Calculated properties

| crystal | symmetry | system | theory | remark | result |
|---|---|---|---|---|---|
| S at the Cu(111)/Ta-terminated rock-salt TaN(111) coincidence interface | - | solute coverage 1 atom per 0.72 nm², 13:9 coincidence cell, 13.9° rotation, TaN strained -2.3% and -2.3% | DFT (PBEsol) | not checked against measurements; an idealized interface, with no sites tried inside the TaN; the partner has distorted | segregation energy from a substitutional site in bulk Cu (negative if bound) (most stable site) -1.11 eV |
| monoclinic Ga2O3 | - | Ga–N defect pair (Ga_i–N_O), charge +2, at a 3-fold site of O and a 4-fold site of Ga, C1 but nearly Cs symmetry, atom: the defect's N, with 4 Ga as neighbours | r2SCAN meta-GGA | - | single-atom (Einstein) wavenumber (stiffest axis, with all other atoms held) 802 cm-1; single-atom (Einstein) wavenumber (middle axis, with all other atoms held) 679 cm-1; single-atom (Einstein) wavenumber (softest axis, with all other atoms held) 578 cm-1 |
| TiSi2 | Fddd | dissolved Ni, rich limits set by the pure elements or spontaneous vacancies, ignoring other compounds | optB86b-vdW on r2SCAN geometries | not checked against measurements | equilibrium activation energy of diffusion as an interstitial, from its most stable site (Ti-rich) 1.99 eV; equilibrium activation energy of diffusion as an interstitial, from its most stable site (Si-rich) 1.83 eV |
| Sc(MeCp)2 adsorbed on Sc/Si-terminated ScSi(010) (axes c < a < b) | - | - | rev-vdW-DF2 | - | net Bader charge on the adsorbate -0.53 e; work function change on adsorption (one adsorbate per 1.6 nm²) -0.19 eV; highest harmonic wavenumber of the adsorbate 3141 cm-1 |
| clean monoclinic ZrO2(-111) surface | - | O atom (in HO2; bonded to H and O, and to Zr of the surface) of reacted H2O2 (split into HO2 (on Zr) and H (on O)), adsorbed at an areal density of 0.75/nm² | PBEsol ΔSCF on r2SCAN+rVV10 geometries | its lab check passed, but had no case like this; other products may be lower; less sure, as electrons probably drifted into a level that the hole pulls down | core-level O 1s binding energy (from the vacuum level of the adsorbate-free surface, calibrated to one measured line) 538.57 eV; core-level O 1s binding-energy shift (relative to the substrate's own line) 3.23 eV |
| amorphous Ga-Zn mixed oxide with a molar Ga-to-Zn ratio of 1:5 | - | O atom (neighbours Zn at 1.93 Å (which has 3 O), Zn at 1.94 Å (4 O), Zn at 2.04 Å (4 O), Zn at 2.10 Å (4 O); 2.91 Å from the defect) at an O vacancy (charge +1; the missing O was bonded to 4 Zn; nearest metals Zn at 1.5 Å, Zn at 2.0 Å, Zn at 2.0 Å, Zn at 2.9 Å and Zn at 3.5 Å) | LAK on r2SCAN geometries | not checked against measurements; a learned potential made the glass; this form is never the stable one in HSE06 | isotropic ¹⁷O hyperfine coupling -35.0 MHz; principal ¹⁷O hyperfine value (smallest in size) -25.3 MHz; principal ¹⁷O hyperfine value (middle in size) -25.5 MHz; principal ¹⁷O hyperfine value (largest in size) -54.3 MHz |
| the gas-phase dissociative electron attachment e⁻ + SiH(NH2)3 → Si(NH2)3⁻ + H | - | - | r2SCAN-D4//ωB97X-D3(BJ) | not checked against measurements | thermochemical threshold energy at 0 K 3.27 eV |
| CH3NH2* → CH3* + NH2* over Ni-terminated δ-Ni2Si (100) (b < a < c) | - | - | harmonic transition-state theory on RPBE//rev-vdW-DF2 | - | log10 of the forward rate constant in s⁻¹ (200 °C) -7.4; log10 of the forward rate constant in s⁻¹ (300 °C) -3.8; log10 of the forward rate constant in s⁻¹ (400 °C) -1.3; log10 of the backward rate constant in s⁻¹ (300 °C, per site at unit coverages) -2.9; log10 of the reaction probability per collision from the gas (300 °C) -13.4 |